Relaxed structures from a DFT study of La on Al's site next to Si on Al's site in Al2O3 (R-3c)

They can include metastable forms and reference structures, such as a clean host or a free molecule. Learned potentials proposed many of the starting structures, and made any amorphous part.

A periodic cell (Al74LaO114Si, charge +2, net moment 1 μB), relaxed in HSE06:
190
Lattice="4.7529 10.9763 -4.3267 7.1293 -9.6043 -4.3267 -11.8822 -1.372 -4.3267" pbc="T T T"
O -0.728 -1.489 -11.882
O 1.646 0.116 -11.909
O -0.903 1.379 -11.921
Al -0.007 0.003 -11.058
Al 0.017 -2.738 -10.559
Al -2.37 1.379 -10.587
Al 2.374 1.37 -10.56
O -4.01 -1.249 -9.752
O -4.016 1.285 -9.752
O -1.638 -5.371 -9.734
O -3.825 -4.104 -9.724
O 0.927 -4.115 -9.722
O -1.638 -2.85 -9.732
O 3.107 -2.856 -9.744
O 5.467 -1.257 -9.745
O 0.744 -1.242 -9.715
O -1.446 0.01 -9.745
O 3.291 -0.001 -9.74
O 0.732 1.263 -9.737
O 5.454 1.265 -9.72
O 3.105 2.849 -9.743
O -1.648 2.856 -9.744
O -3.822 4.115 -9.728
O 0.93 4.087 -9.718
O -1.646 5.372 -9.722
Al -4.766 -5.458 -8.874
Al 0.005 -5.481 -8.884
Al -2.358 -1.363 -8.902
Al 2.398 -1.383 -8.91
Al 7.118 -1.366 -8.905
Al -0.017 2.726 -8.907
Al -4.739 2.767 -8.889
Al 4.749 2.77 -8.919
Al -2.382 6.835 -8.874
Al -4.684 0.068 -8.473
Al -4.763 -8.195 -8.397
Al -2.377 -4.119 -8.414
Al 2.368 -4.109 -8.408
Al 0.012 0.012 -8.408
Al 4.732 0.001 -8.412
Al 9.509 0.005 -8.412
Al -2.356 4.117 -8.409
Al 2.383 4.099 -8.409
Al -4.791 8.208 -8.384
O -5.55 -1.4 -7.696
O -0.93 -9.607 -7.585
O -3.104 -8.343 -7.59
O -0.736 -6.768 -7.597
O -3.304 -5.481 -7.555
O 1.451 -5.486 -7.571
O -5.493 -4.213 -7.562
O -0.73 -4.236 -7.575
O 3.998 -4.213 -7.561
O -3.105 -2.629 -7.572
O 1.643 -2.603 -7.583
O 6.401 -2.62 -7.58
O -0.914 -1.366 -7.579
O 3.828 -1.386 -7.591
O 8.578 -1.341 -7.568
O -3.086 -0.103 -7.585
O 6.384 -0.106 -7.581
O -5.395 1.517 -7.562
O -0.727 1.492 -7.588
O 8.784 1.493 -7.577
O 6.185 2.728 -7.595
O -3.264 2.762 -7.562
O -5.477 4.002 -7.562
O -0.695 3.99 -7.582
O 4.039 4.005 -7.595
O 8.781 4.006 -7.574
O -7.841 5.589 -7.564
O -3.102 5.599 -7.57
O 1.651 5.579 -7.575
O -0.934 6.857 -7.571
O -3.117 8.136 -7.605
O -5.49 -6.736 -7.548
O -7.244 -0.203 -7.52
O 1.686 -0.018 -7.519
O 3.925 1.466 -7.528
O 1.523 2.665 -7.521
O -5.674 6.849 -7.545
Al 7.133 1.371 -6.767
Al -7.136 -6.861 -6.725
Al -2.372 -6.857 -6.731
Al 2.381 -6.851 -6.725
Al -4.698 -2.809 -6.676
Al -0.009 -2.751 -6.735
Al 4.757 -2.747 -6.743
Al 9.523 -2.689 -6.734
Al -2.363 1.372 -6.733
Al -6.975 1.456 -6.66
Al -4.75 5.486 -6.722
Al 0.001 5.491 -6.732
Al 4.75 5.489 -6.74
Al -2.38 9.596 -6.725
Si 2.376 1.375 -6.623
Al -2.378 -1.376 -6.258
Al 2.374 -1.395 -6.267
Al 7.153 -1.375 -6.272
Al -0.009 2.745 -6.256
Al -9.558 2.833 -6.251
Al 4.766 2.766 -6.279
Al 2.371 6.864 -6.252
Al 2.364 -9.593 -6.229
Al -4.754 -5.518 -6.231
Al 0 -5.485 -6.25
Al 4.719 -5.458 -6.243
Al -4.685 2.769 -6.241
Al 7.119 6.809 -6.247
Al -2.374 6.853 -6.243
Al -7.11 -1.418 -6.108
O -8.815 -1.434 -5.498
O 3.159 0.119 -5.514
O -8.606 1.318 -5.539
O 0.93 1.33 -5.498
O 5.699 1.384 -5.455
O 3.082 2.655 -5.509
O 3.102 -8.117 -5.397
O 0.92 -6.856 -5.421
O 5.663 -6.85 -5.405
O -1.649 -5.615 -5.417
O 3.094 -5.597 -5.403
O 7.832 -5.573 -5.355
O -8.779 -4.017 -5.406
O -4.029 -4.028 -5.395
O 0.721 -4.011 -5.414
O 5.467 -3.995 -5.394
O -6.193 -2.764 -5.405
O -1.471 -2.762 -5.426
O 3.291 -2.733 -5.394
O -4.03 -1.496 -5.409
O 0.713 -1.508 -5.437
O 5.503 -1.51 -5.436
O -1.66 0.11 -5.426
O -3.815 1.376 -5.398
O -6.369 2.637 -5.391
O -1.636 2.635 -5.398
O -4.013 4.241 -5.399
O 0.713 4.249 -5.437
O 5.485 4.219 -5.404
O -1.459 5.491 -5.41
O 3.306 5.494 -5.422
O 5.48 6.73 -5.399
O 0.718 6.759 -5.422
O 3.09 8.337 -5.393
O 0.907 9.611 -5.408
O -6.367 0.106 -5.33
Al 4.832 -0.042 -4.695
Al 4.748 -8.23 -4.565
Al -2.375 -4.136 -4.567
Al 2.361 -4.126 -4.565
Al -0.043 -0.056 -4.608
Al -2.373 4.13 -4.557
Al 2.345 4.185 -4.616
Al -9.526 0.013 -4.528
Al -4.713 0 -4.535
Al 4.733 8.2 -4.545
Al 2.377 -6.868 -4.089
Al -4.753 -2.752 -4.051
Al -0.028 -2.759 -4.087
Al 4.736 -2.752 -4.082
Al -2.368 1.38 -4.085
Al 0 5.511 -4.083
Al 4.758 5.473 -4.091
Al -7.095 1.357 -4.041
La 2.457 1.366 -3.479
O -0.847 -1.312 -3.268
O 4.014 -1.214 -3.259
O -0.686 1.256 -3.274
O 3.827 4.043 -3.278
O 1.676 5.499 -3.27
O 1.649 -5.409 -3.238
O -0.933 -4.129 -3.25
O 3.825 -4.115 -3.234
O -3.124 -2.88 -3.239
O 1.626 -2.937 -3.238
O -5.48 -1.265 -3.228
O 1.257 -0.371 -3.233
O -3.301 0.008 -3.241
O -5.47 1.263 -3.214
O -3.101 2.858 -3.237
O 1.424 3.21 -3.24
O -0.976 4.169 -3.231
Al 2.353 -1.521 -2.372
Al -2.429 -1.393 -2.402
Al -0.11 2.803 -2.374
Al -0.057 -0.087 -1.921
O 0.773 1.467 -1.191
O -1.664 -0.114 -1.077
O 0.911 -1.415 -1.03

A periodic cell (Al74LaO114Si, charge +1), relaxed in HSE06:
190
Lattice="4.7529 10.9763 -4.3267 7.1293 -9.6043 -4.3267 -11.8822 -1.372 -4.3267" pbc="T T T"
O -0.728 -1.485 -11.884
O 1.65 0.116 -11.915
O -0.904 1.377 -11.923
Al -0.004 0.004 -11.06
Al 0.02 -2.735 -10.562
Al -2.378 1.372 -10.578
Al 2.376 1.372 -10.571
O -1.64 -5.36 -9.731
O -3.828 -4.099 -9.72
O 0.927 -4.113 -9.724
O 3.107 -2.855 -9.745
O -1.632 -2.846 -9.736
O -4.005 -1.255 -9.749
O 5.468 -1.253 -9.744
O 0.748 -1.241 -9.719
O -1.443 0.008 -9.744
O 3.292 0.003 -9.743
O -4.015 1.263 -9.739
O 0.733 1.264 -9.743
O 5.454 1.268 -9.719
O 3.105 2.85 -9.743
O -1.65 2.853 -9.745
O -3.827 4.105 -9.728
O 0.928 4.089 -9.719
O -1.65 5.37 -9.724
Al -4.77 -5.457 -8.871
Al 0.005 -5.483 -8.887
Al -2.36 -1.366 -8.898
Al 2.4 -1.378 -8.91
Al 7.116 -1.36 -8.898
Al -4.738 2.737 -8.887
Al -0.018 2.727 -8.91
Al 4.747 2.768 -8.91
Al -2.375 6.853 -8.887
Al -4.756 -8.2 -8.396
Al -2.37 -4.121 -8.412
Al 2.367 -4.106 -8.411
Al -4.727 -0.012 -8.409
Al 0.013 0.013 -8.41
Al 4.735 0.005 -8.41
Al 9.507 0.008 -8.412
Al -2.363 4.12 -8.411
Al 2.381 4.099 -8.41
Al -4.779 8.214 -8.396
O -0.926 -9.605 -7.589
O -3.102 -8.348 -7.589
O -0.732 -6.766 -7.596
O -3.299 -5.487 -7.558
O 1.454 -5.487 -7.573
O -5.492 -4.24 -7.564
O -0.721 -4.237 -7.575
O 3.994 -4.208 -7.562
O -3.066 -2.643 -7.568
O 1.644 -2.602 -7.584
O 6.395 -2.614 -7.576
O -5.555 -1.463 -7.598
O -0.903 -1.362 -7.577
O 3.827 -1.382 -7.595
O 8.574 -1.333 -7.568
O -7.39 -0.096 -7.559
O -3.086 -0.115 -7.576
O 6.384 -0.101 -7.578
O -5.397 1.511 -7.559
O -0.734 1.494 -7.595
O 8.783 1.494 -7.575
O 6.184 2.725 -7.584
O -3.265 2.762 -7.562
O -5.478 4.002 -7.564
O -0.699 3.993 -7.584
O 4.037 4.005 -7.595
O 8.778 4.004 -7.573
O -7.841 5.597 -7.564
O -3.103 5.6 -7.573
O 1.648 5.58 -7.578
O -0.933 6.859 -7.575
O -3.117 8.133 -7.596
O -5.489 -6.747 -7.547
O 1.685 -0.018 -7.527
O 3.926 1.469 -7.527
O 1.518 2.666 -7.527
O -5.671 6.852 -7.547
Al -7.135 -6.862 -6.726
Al -2.371 -6.859 -6.734
Al 2.377 -6.854 -6.726
Al -4.701 -2.79 -6.733
Al -0.005 -2.75 -6.734
Al 4.753 -2.737 -6.737
Al 9.519 -2.675 -6.733
Al -7.01 1.44 -6.696
Al -2.37 1.369 -6.737
Al 7.137 1.371 -6.734
Al -4.748 5.484 -6.726
Al -0.003 5.496 -6.734
Al 4.747 5.485 -6.737
Al -2.378 9.599 -6.734
Si 2.376 1.372 -6.613
Al 0 -5.487 -6.251
Al -2.377 -1.384 -6.256
Al 2.38 -1.385 -6.262
Al 7.14 -1.366 -6.256
Al -0.013 2.748 -6.262
Al 4.762 2.754 -6.262
Al -2.376 6.859 -6.251
Al 2.366 6.867 -6.256
Al 2.359 -9.591 -6.236
Al -4.756 -5.51 -6.236
Al 4.712 -5.452 -6.245
Al -7.014 -1.374 -6.248
Al -9.562 2.845 -6.248
Al -4.702 2.761 -6.245
Al 7.118 6.807 -6.245
O -8.784 -1.438 -5.518
O 3.149 0.126 -5.516
O -8.621 1.345 -5.518
O 0.91 1.326 -5.516
O 3.069 2.665 -5.516
O 3.099 -8.117 -5.397
O 0.919 -6.858 -5.418
O 5.657 -6.849 -5.406
O -1.649 -5.614 -5.418
O 3.092 -5.598 -5.402
O 7.824 -5.57 -5.35
O -8.78 -4.024 -5.406
O -4.026 -4.023 -5.41
O 0.725 -4.015 -5.412
O 5.465 -3.993 -5.398
O -6.199 -2.759 -5.404
O -1.462 -2.764 -5.423
O 3.287 -2.737 -5.399
O -4.012 -1.495 -5.393
O 0.714 -1.513 -5.44
O 5.488 -1.494 -5.426
O -6.359 0.125 -5.35
O -1.661 0.11 -5.426
O -3.814 1.38 -5.398
O 5.706 1.375 -5.44
O -6.384 2.641 -5.406
O -1.638 2.638 -5.399
O -4.018 4.238 -5.402
O 5.48 4.215 -5.399
O 0.709 4.255 -5.44
O -1.463 5.496 -5.412
O 3.302 5.5 -5.426
O 5.478 6.729 -5.398
O 0.713 6.764 -5.423
O 3.087 8.339 -5.393
O 0.905 9.614 -5.41
Al 4.746 -8.23 -4.561
Al -2.38 -4.133 -4.571
Al 2.363 -4.125 -4.561
Al -0.05 -0.066 -4.611
Al 4.835 -0.01 -4.611
Al -2.378 4.133 -4.561
Al 2.344 4.192 -4.611
Al -9.506 0 -4.547
Al -4.718 -0.001 -4.544
Al 4.735 8.203 -4.544
Al 2.373 -6.873 -4.085
Al -0.024 -2.761 -4.082
Al -4.761 -2.747 -4.085
Al 4.741 -2.742 -4.088
Al -7.1 1.359 -4.069
Al -2.369 1.382 -4.088
Al -0.003 5.517 -4.082
Al 4.757 5.477 -4.088
La 2.376 1.372 -3.471
O -0.866 -1.318 -3.271
O 4.004 -1.22 -3.276
O -0.682 1.259 -3.276
O 3.807 4.078 -3.276
O 1.668 5.525 -3.271
O 1.647 -5.413 -3.235
O -0.933 -4.13 -3.249
O 3.828 -4.117 -3.237
O -3.132 -2.884 -3.241
O 1.63 -2.942 -3.232
O -5.479 -1.26 -3.231
O 1.235 -0.413 -3.233
O -3.303 0.016 -3.238
O -5.475 1.268 -3.22
O -3.103 2.86 -3.237
O 1.401 3.253 -3.233
O -0.987 4.175 -3.232
Al 2.375 -1.509 -2.37
Al -2.443 -1.394 -2.406
Al -0.119 2.814 -2.37
Al -0.059 -0.099 -1.922
O 0.769 1.466 -1.191
O -1.667 -0.112 -1.077
O 0.911 -1.415 -1.024

A periodic cell (Al74LaO114Si, charge -1), relaxed in HSE06:
190
Lattice="4.7529 10.9763 -4.3267 7.1293 -9.6043 -4.3267 -11.8822 -1.372 -4.3267" pbc="T T T"
O -0.776 -1.512 -11.882
O -0.92 1.386 -11.901
O 1.461 -0.015 -11.773
Al -0.095 -0.03 -11.021
Al 2.267 1.255 -10.698
Al 0.002 -2.733 -10.573
Al -2.384 1.392 -10.579
O -1.666 -5.333 -9.766
O 0.929 -4.101 -9.75
O -1.663 -2.836 -9.75
O -4.016 -1.255 -9.753
O -4.02 1.271 -9.751
O 5.485 1.279 -9.785
O 3.144 2.852 -9.795
O -3.846 -4.1 -9.724
O 3.098 -2.873 -9.723
O 0.677 -1.295 -9.652
O 5.476 -1.308 -9.716
O -1.485 0.014 -9.731
O 0.696 1.253 -9.692
O -1.643 2.861 -9.731
O -3.828 4.108 -9.747
O 0.898 4.154 -9.683
O -1.668 5.379 -9.731
O 3.28 -0.056 -9.616
Al -4.756 -5.485 -8.875
Al -0.012 -5.44 -8.936
Al -2.38 -1.364 -8.891
Al 2.349 -1.397 -8.862
Al 7.121 -1.37 -8.881
Al -4.745 2.748 -8.9
Al 0.004 2.742 -8.88
Al 4.743 2.734 -8.884
Al -2.412 6.858 -8.891
Al -4.63 -8.252 -8.373
Al -2.372 -4.104 -8.411
Al 2.375 -4.124 -8.418
Al -4.742 0 -8.426
Al 0.01 0.012 -8.393
Al 4.704 -0.012 -8.377
Al 9.498 0.003 -8.417
Al -2.37 4.108 -8.416
Al 2.381 4.124 -8.395
Al -4.791 8.357 -8.347
La -0.158 -8.352 -7.939
O -5.472 -6.754 -7.564
O 1.441 -5.505 -7.589
O -5.51 -4.227 -7.56
O 4.013 -4.226 -7.558
O -0.708 -4.091 -7.608
O -3.091 -2.627 -7.574
O 1.667 -2.644 -7.558
O 6.394 -2.627 -7.568
O -5.598 -1.437 -7.62
O -0.939 -1.336 -7.56
O 8.563 -1.349 -7.574
O -3.107 -0.105 -7.576
O 6.385 -0.105 -7.59
O -5.429 1.512 -7.599
O -0.724 1.493 -7.553
O 4.026 1.49 -7.554
O 8.784 1.49 -7.574
O 1.468 2.745 -7.562
O 6.207 2.743 -7.593
O -3.277 2.752 -7.574
O -5.462 4.025 -7.607
O -0.73 4.003 -7.57
O 4.03 4 -7.574
O 8.789 4.015 -7.567
O -7.85 5.603 -7.578
O -3.11 5.561 -7.57
O 1.644 5.602 -7.553
O -0.929 6.849 -7.573
O -5.681 6.868 -7.574
O -3.118 8.017 -7.56
O -1.116 -10.117 -7.464
O -3.088 -8.276 -7.468
O -0.95 -6.373 -7.548
O -3.355 -5.427 -7.547
O 3.832 -1.389 -7.521
O 1.638 -0.118 -7.521
Al -7.119 -6.862 -6.734
Al -2.48 -6.79 -6.663
Al 2.446 -6.819 -6.716
Al -4.719 -2.769 -6.737
Al 4.753 -2.751 -6.72
Al 0.006 -2.695 -6.745
Al 9.509 -2.686 -6.734
Al -7.051 1.419 -6.737
Al -2.371 1.377 -6.731
Al 2.374 1.37 -6.693
Al 7.136 1.373 -6.746
Al -4.765 5.5 -6.747
Al -0.004 5.489 -6.738
Al 4.754 5.487 -6.736
Al -2.372 9.444 -6.644
Al -0.046 -5.417 -6.254
Al -7.022 -1.381 -6.326
Al -2.369 -1.374 -6.254
Al -9.556 2.849 -6.338
Al -4.735 2.766 -6.259
Al -2.395 6.801 -6.252
Al 2.445 -9.599 -6.248
Al -4.791 -5.471 -6.239
Al 4.773 -5.474 -6.24
Al 2.385 -1.375 -6.229
Al 7.125 -1.37 -6.247
Al 0.006 2.75 -6.239
Al 4.755 2.742 -6.243
Al 7.132 6.84 -6.245
Al 2.368 6.85 -6.243
Si -9.53 -0.015 -6.03
O -8.691 1.373 -5.575
O 0.894 -6.887 -5.494
O -8.775 -1.452 -5.471
O -6.296 0.075 -5.512
O 5.71 1.368 -5.453
O -6.405 2.721 -5.508
O 3.148 -8.112 -5.363
O 5.71 -6.859 -5.42
O 3.112 -5.601 -5.408
O 7.863 -5.587 -5.401
O -8.785 -4 -5.432
O -4.042 -4.002 -5.4
O 0.727 -4.009 -5.405
O 5.479 -4.001 -5.398
O -6.213 -2.75 -5.406
O 3.293 -2.753 -5.384
O -1.467 -2.748 -5.403
O -4.006 -1.503 -5.411
O 0.709 -1.514 -5.442
O 5.481 -1.489 -5.417
O -1.639 0.111 -5.421
O 3.109 0.112 -5.384
O -3.793 1.382 -5.427
O 0.926 1.374 -5.383
O -1.63 2.638 -5.392
O 3.106 2.632 -5.399
O -4.016 4.227 -5.401
O 5.484 4.226 -5.419
O 0.721 4.265 -5.446
O -1.46 5.481 -5.406
O 3.301 5.491 -5.426
O 5.481 6.742 -5.416
O 0.714 6.764 -5.41
O 3.098 8.33 -5.401
O 0.922 9.596 -5.406
O -1.673 -5.569 -5.347
Al 4.8 -8.219 -4.556
Al 2.37 -4.131 -4.559
Al -4.691 -0.007 -4.599
Al -0.003 -0.029 -4.603
Al 4.783 0.007 -4.602
Al -2.371 4.117 -4.558
Al 2.37 4.133 -4.61
Al 4.764 8.232 -4.554
Al -2.398 -4.101 -4.545
Al 2.396 -6.884 -4.086
Al -0.013 -2.762 -4.096
Al -4.779 -2.745 -4.088
Al 4.744 -2.743 -4.083
Al -2.361 1.36 -4.082
Al 0.005 5.511 -4.097
Al 4.756 5.494 -4.093
Al 2.38 1.36 -4.004
O 1.646 -5.412 -3.263
O 1.638 -2.922 -3.25
O -0.789 -1.321 -3.254
O 4.032 -1.256 -3.253
O 1.34 -0.264 -3.348
O -3.211 -0.069 -3.265
O 4.275 1.287 -3.342
O 1.504 3.077 -3.347
O 3.821 4.134 -3.279
O 1.65 5.481 -3.269
O -0.927 -4.118 -3.237
O 3.831 -4.128 -3.247
O -3.133 -2.881 -3.237
O -5.492 -1.253 -3.241
O -0.712 1.243 -3.247
O -5.118 1.26 -3.226
O -3.047 2.874 -3.232
O -0.937 4.167 -3.243
Al 2.37 -1.459 -2.429
Al -2.387 -1.424 -2.404
Al -0.053 2.787 -2.438
Al -0.051 -0.092 -1.983
O 0.919 -1.381 -1.083
O -1.643 -0.123 -1.073
O 0.753 1.45 -1.119

A periodic cell (Al74LaO114Si, charge +2, net moment 1 μB), relaxed in DD-r2SCAN (32.2% exact exchange):
190
Lattice="4.7188 10.8976 -4.2966 7.0782 -9.5354 -4.2966 -11.797 -1.3622 -4.2966" pbc="T T T"
O -0.725 -1.478 -11.803
O 1.63 0.115 -11.828
O -0.898 1.369 -11.842
Al -0.009 0.002 -10.983
Al 0.016 -2.719 -10.49
Al -2.352 1.37 -10.52
Al 2.354 1.36 -10.489
O -1.626 -5.333 -9.67
O -3.8 -4.073 -9.659
O 0.918 -4.086 -9.659
O -1.627 -2.829 -9.667
O 3.083 -2.834 -9.68
O -3.981 -1.238 -9.69
O 0.737 -1.235 -9.65
O 5.426 -1.248 -9.68
O -1.438 0.01 -9.682
O 3.265 -0.002 -9.676
O -3.986 1.282 -9.693
O 0.725 1.254 -9.673
O 5.413 1.256 -9.656
O -1.636 2.836 -9.68
O 3.081 2.828 -9.678
O -3.796 4.086 -9.664
O 0.921 4.057 -9.653
O -1.635 5.335 -9.659
Al 2.378 -1.372 -8.85
Al 4.713 2.749 -8.86
Al -4.733 -5.418 -8.815
Al 0.004 -5.444 -8.827
Al -2.341 -1.354 -8.844
Al 7.066 -1.356 -8.846
Al -0.017 2.706 -8.846
Al -4.706 2.751 -8.83
Al -2.367 6.786 -8.816
Al -2.36 -4.09 -8.36
Al 2.35 -4.08 -8.355
Al 0.01 0.012 -8.354
Al 4.696 0.001 -8.358
Al 9.44 0.005 -8.358
Al -4.643 0.081 -8.431
Al -2.339 4.088 -8.355
Al 2.364 4.07 -8.355
Al -4.732 -8.137 -8.345
Al -4.76 8.15 -8.33
O -5.473 -1.41 -7.679
O -3.096 8.079 -7.557
O -0.925 -9.538 -7.534
O -3.086 -8.282 -7.539
O -5.452 -6.689 -7.5
O -0.732 -6.72 -7.548
O -3.28 -5.442 -7.505
O 1.441 -5.448 -7.523
O -5.454 -4.183 -7.511
O -0.726 -4.205 -7.527
O 3.967 -4.181 -7.511
O -3.084 -2.612 -7.522
O 1.629 -2.586 -7.534
O 6.353 -2.601 -7.53
O -0.908 -1.357 -7.529
O 3.799 -1.376 -7.542
O 8.515 -1.33 -7.519
O -7.172 -0.224 -7.46
O -3.065 -0.1 -7.539
O 6.336 -0.104 -7.532
O 1.672 -0.018 -7.473
O -5.353 1.505 -7.515
O -0.724 1.481 -7.539
O 3.894 1.455 -7.481
O 8.719 1.482 -7.529
O 1.511 2.646 -7.475
O -3.24 2.744 -7.513
O 6.14 2.709 -7.548
O -5.439 3.974 -7.513
O -0.692 3.963 -7.533
O 4.008 3.977 -7.546
O 8.717 3.979 -7.527
O -7.786 5.547 -7.514
O 1.637 5.538 -7.525
O -3.082 5.558 -7.522
O -5.634 6.8 -7.496
O -0.929 6.809 -7.523
Al -7.086 -6.811 -6.682
Al -2.356 -6.808 -6.687
Al 2.362 -6.803 -6.682
Al -0.011 -2.732 -6.691
Al 4.721 -2.726 -6.697
Al 9.453 -2.668 -6.69
Al -2.347 1.363 -6.689
Al 7.08 1.362 -6.728
Al -4.717 5.446 -6.678
Al 4.715 5.45 -6.695
Al -0.001 5.451 -6.687
Al -2.365 9.528 -6.68
Al -4.659 -2.8 -6.623
Al -6.921 1.428 -6.622
Si 2.357 1.365 -6.582
Al 2.345 -9.524 -6.189
Al -4.721 -5.482 -6.192
Al -0.001 -5.447 -6.212
Al 4.683 -5.418 -6.204
Al -2.361 -1.366 -6.219
Al 2.355 -1.385 -6.227
Al 7.099 -1.365 -6.233
Al -4.654 2.749 -6.201
Al -0.01 2.725 -6.216
Al 4.73 2.747 -6.24
Al -9.489 2.813 -6.212
Al -2.36 6.805 -6.204
Al 2.352 6.813 -6.212
Al 7.066 6.759 -6.209
Al -7.078 -1.404 -6.051
O -8.763 -1.426 -5.453
O 3.136 0.118 -5.483
O -8.546 1.305 -5.5
O 0.92 1.319 -5.468
O 3.058 2.638 -5.478
O 3.079 -8.059 -5.364
O 0.911 -6.808 -5.388
O 5.621 -6.801 -5.372
O -1.638 -5.574 -5.383
O 3.071 -5.556 -5.369
O -8.718 -3.99 -5.373
O -4.001 -4.003 -5.358
O 0.715 -3.984 -5.38
O 5.427 -3.966 -5.359
O -6.15 -2.74 -5.376
O -1.463 -2.743 -5.392
O 3.265 -2.714 -5.359
O -4.003 -1.486 -5.376
O 0.706 -1.498 -5.404
O 5.461 -1.495 -5.4
O -1.649 0.109 -5.392
O -3.79 1.366 -5.364
O 5.658 1.377 -5.422
O -6.326 2.614 -5.361
O -1.625 2.617 -5.364
O -3.986 4.21 -5.365
O 0.707 4.218 -5.403
O 5.446 4.189 -5.37
O -1.451 5.453 -5.377
O 3.281 5.454 -5.387
O 0.711 6.712 -5.388
O 5.44 6.681 -5.365
O 3.066 8.275 -5.358
O 0.898 9.542 -5.374
O 7.775 -5.532 -5.321
O -6.321 0.101 -5.287
Al 4.79 -0.035 -4.664
Al -0.042 -0.056 -4.58
Al 2.326 4.155 -4.586
Al 4.713 -8.171 -4.538
Al -2.358 -4.107 -4.536
Al 2.342 -4.097 -4.536
Al -9.463 0.014 -4.493
Al -4.679 0 -4.503
Al -2.358 4.101 -4.528
Al 4.697 8.139 -4.515
Al 2.359 -6.819 -4.066
Al -0.029 -2.74 -4.064
Al 4.701 -2.731 -4.057
Al -2.351 1.37 -4.061
Al 4.721 5.431 -4.065
Al -0.001 5.472 -4.058
Al -4.72 -2.732 -4.024
Al -7.046 1.348 -4.019
La 2.441 1.357 -3.449
O -0.68 1.248 -3.256
O 3.8 4.007 -3.259
O 1.663 5.464 -3.252
O 1.636 -5.373 -3.219
O -0.927 -4.1 -3.23
O 3.797 -4.086 -3.215
O -3.104 -2.859 -3.219
O 1.611 -2.92 -3.219
O -5.442 -1.257 -3.208
O -0.845 -1.305 -3.25
O 3.984 -1.21 -3.235
O 1.246 -0.377 -3.215
O -3.277 0.008 -3.221
O -5.432 1.254 -3.195
O -3.08 2.837 -3.218
O 1.41 3.194 -3.22
O -0.97 4.141 -3.212
Al 2.331 -1.515 -2.36
Al -2.414 -1.383 -2.387
Al -0.11 2.785 -2.361
Al -0.058 -0.089 -1.914
O 0.765 1.457 -1.185
O -1.654 -0.112 -1.074
O 0.899 -1.408 -1.026
